DFT results

At the r2SCAN level, Ba3Pt7Cu2 (space group R-3m) shows a reflectance at 450 nm of 52 %, a reflectance at 550 nm of 56 %, a reflectance at 633 nm of 60 % and a reflectance at 650 nm of 60 %.
At the r2SCAN level, MnFe4B2P (space group I4/mcm) shows a reflectance at 450 nm of 47 %, a reflectance at 550 nm of 52 %, a reflectance at 633 nm of 54 % and a reflectance at 650 nm of 55 %.
At the r2SCAN level, Ta$_{2}$MoCo (space group P4/mmm) shows a reflectance at 450 nm of 59 %, a reflectance at 550 nm of 56 %, a reflectance at 633 nm of 57 % and a reflectance at 650 nm of 57 %.
According to r2SCAN, Mg3Pd3Ga8 (space group Immm) has a reflectance at 450 nm of 65 %, a reflectance at 550 nm of 64 %, a reflectance at 633 nm of 64 % and a reflectance at 650 nm of 64 %.
At the r2SCAN level, Sc6GeSe5 (space group C2/m) shows a reflectance at 450 nm of 29 %, a reflectance at 550 nm of 27 %, a reflectance at 633 nm of 19 % and a reflectance at 650 nm of 19 %.
At the r2SCAN level, Y$_{4}$Se$_{7}$ (space group P-42m) shows a reflectance at 450 nm of 23 %, a reflectance at 550 nm of 18 %, a reflectance at 633 nm of 13 % and a reflectance at 650 nm of 13 %.
According to r2SCAN+rVV10, Y$_{6}$As$_{3}$TeSe$_{2}$ (space group C2/m) has a reflectance at 450 nm of 27 %, a reflectance at 550 nm of 21 %, a reflectance at 633 nm of 12 % and a reflectance at 650 nm of 10 %.
According to r2SCAN, SrRh$_{6}$Ge$_{3}$Si (space group P-6m2) has a reflectance at 450 nm of 49 %, a reflectance at 550 nm of 55 %, a reflectance at 633 nm of 55 % and a reflectance at 650 nm of 55 %.
According to r2SCAN, Ni7Ge2Si (space group I4/mmm) has a reflectance at 450 nm of 50 %, a reflectance at 550 nm of 60 %, a reflectance at 633 nm of 65 % and a reflectance at 650 nm of 66 %.
At the r2SCAN level, Sc4Ni2RhCu (space group R-3m) shows a reflectance at 450 nm of 33 %, a reflectance at 550 nm of 39 %, a reflectance at 633 nm of 49 % and a reflectance at 650 nm of 52 %.
According to r2SCAN, BaPd$_{3}$Ga$_{2}$ (space group P6/mmm) has a reflectance at 450 nm of 44 %, a reflectance at 550 nm of 60 %, a reflectance at 633 nm of 64 % and a reflectance at 650 nm of 64 %.
At the r2SCAN level, BaPt3In4 (space group P4/mmm) shows a reflectance at 450 nm of 50 %, a reflectance at 550 nm of 54 %, a reflectance at 633 nm of 59 % and a reflectance at 650 nm of 61 %.
According to r2SCAN+rVV10, La$_{4}$PS$_{3}$ (space group I4/mmm) has a reflectance at 450 nm of 21 %, a reflectance at 550 nm of 12 %, a reflectance at 633 nm of 14 % and a reflectance at 650 nm of 20 %.
At the r2SCAN level, LaTi$_{2}$Co$_{2}$ (space group I4/mmm) shows a reflectance at 450 nm of 58 %, a reflectance at 550 nm of 58 %, a reflectance at 633 nm of 57 % and a reflectance at 650 nm of 57 %.
According to r2SCAN, YZrNi$_{2}$ (space group P2$_{1}$/m) has a reflectance at 450 nm of 53 %, a reflectance at 550 nm of 54 %, a reflectance at 633 nm of 55 % and a reflectance at 650 nm of 55 %.
According to r2SCAN, Y$_{2}$ScMgN (space group P4/mmm) has a reflectance at 450 nm of 46 %, a reflectance at 550 nm of 45 %, a reflectance at 633 nm of 43 % and a reflectance at 650 nm of 43 %.
According to r2SCAN, TiVGa (space group P4/nmm) has a reflectance at 450 nm of 51 %, a reflectance at 550 nm of 55 %, a reflectance at 633 nm of 57 % and a reflectance at 650 nm of 57 %.
At the r2SCAN level, LaAgZn$_{3}$ (space group P6$_{3}$/mmc) shows a reflectance at 450 nm of 57 %, a reflectance at 550 nm of 61 %, a reflectance at 633 nm of 62 % and a reflectance at 650 nm of 63 %.
At the r2SCAN level, CuSbS (space group Pmn21) shows a reflectance at 450 nm of 47 %, a reflectance at 550 nm of 50 %, a reflectance at 633 nm of 52 % and a reflectance at 650 nm of 52 %.
According to r2SCAN, Zr$_{2}$WZn (space group P4/mmm) has a reflectance at 450 nm of 50 %, a reflectance at 550 nm of 46 %, a reflectance at 633 nm of 47 % and a reflectance at 650 nm of 47 %.
At the r2SCAN level, Nb$_{2}$V$_{3}$Pt (space group P6$_{3}$/mmc) shows a reflectance at 450 nm of 59 %, a reflectance at 550 nm of 61 %, a reflectance at 633 nm of 60 % and a reflectance at 650 nm of 61 %.
According to r2SCAN+rVV10, BaYSe2 (space group R3m) has a reflectance at 450 nm of 13 %, a reflectance at 550 nm of 8 %, a reflectance at 633 nm of 8 % and a reflectance at 650 nm of 11 %.
According to r2SCAN, Sr2MgPt3Sn4 (space group P-4m2) has a reflectance at 450 nm of 33 %, a reflectance at 550 nm of 52 %, a reflectance at 633 nm of 58 % and a reflectance at 650 nm of 59 %.
According to r2SCAN, Cu$_{3}$Al (space group I4/mmm) has a reflectance at 450 nm of 51 %, a reflectance at 550 nm of 36 %, a reflectance at 633 nm of 87 % and a reflectance at 650 nm of 89 %.
According to r2SCAN, FeIrGa (space group P-62m) has a reflectance at 450 nm of 56 %, a reflectance at 550 nm of 54 %, a reflectance at 633 nm of 57 % and a reflectance at 650 nm of 57 %.
According to r2SCAN, ZrTiCSb (space group P-6m2) has a reflectance at 450 nm of 40 %, a reflectance at 550 nm of 54 %, a reflectance at 633 nm of 55 % and a reflectance at 650 nm of 55 %.
According to r2SCAN, ZrTiMn2 (space group P4/mmm) has a reflectance at 450 nm of 42 %, a reflectance at 550 nm of 41 %, a reflectance at 633 nm of 45 % and a reflectance at 650 nm of 47 %.
According to r2SCAN+rVV10, InSn2Bi (space group P4/mmm) has a reflectance at 450 nm of 83 %, a reflectance at 550 nm of 78 %, a reflectance at 633 nm of 81 % and a reflectance at 650 nm of 82 %.
According to r2SCAN, CuAgSn (space group F-43m) has a reflectance at 450 nm of 45 %, a reflectance at 550 nm of 60 %, a reflectance at 633 nm of 86 % and a reflectance at 650 nm of 89 %.
At the r2SCAN level, Sc$_{3}$ZrZn$_{2}$ (space group P4/mmm) shows a reflectance at 450 nm of 47 %, a reflectance at 550 nm of 49 %, a reflectance at 633 nm of 49 % and a reflectance at 650 nm of 49 %.
At the r2SCAN level, Sc$_{3}$TiRu$_{4}$ (space group P4/mmm) shows a reflectance at 450 nm of 48 %, a reflectance at 550 nm of 48 %, a reflectance at 633 nm of 47 % and a reflectance at 650 nm of 46 %.
At the r2SCAN level, Ca$_{3}$Pt$_{7}$Cu$_{2}$ (space group R-3m) shows a reflectance at 450 nm of 55 %, a reflectance at 550 nm of 61 %, a reflectance at 633 nm of 63 % and a reflectance at 650 nm of 63 %.